Calculated properties

formula  case  method  remark  transition level above valence band of amorphous Si3N4 (+1/0) [eV]  transition level above valence band of amorphous Si3N4 (0/-1) [eV]
N vacancy with added O near the interface of SiO2 on Si3N4 (model 2)  0.0 Å into the amorphous Si3N4 from interface 1  DFT-HSE06  one site in one model; this method missed its lab check  1.99  2.86